DFT results

CdMgSeS (space group P1, No. 1) | rev-vdW-DF2 (remark: doubtful: it includes the strain energy of another functional's geometry) | ΔE_mix vs. P1 MgCdS2 and P1 MgCdSe2 -4.934 meV/atom
Cd2Mg2Se3S (space group P1, No. 1) | rev-vdW-DF2 (remark: doubtful: it includes the strain energy of another functional's geometry) | ΔE_mix vs. P1 MgCdS2 and P1 MgCdSe2 2.324 meV/atom